ScZr3Zn4 (P4/mmm) was studied in r2SCAN meta-GGA, where its mean Bader atomic volume of scandium equals 12.1 Å^3, its mean Bader atomic volume of zirconium equals 17.1 Å^3 and its mean Bader atomic volume of zinc equals 20.9 Å^3.
Ag2MgNiF6 (Fm-3m, #225) was studied in r2SCAN+U, where its mean Bader atomic volume of silver equals 18.4 Å^3, its mean Bader atomic volume of magnesium equals 4.2 Å^3, its mean Bader atomic volume of nickel equals 8.1 Å^3 and its mean Bader atomic volume of fluorine equals 12.1 Å^3.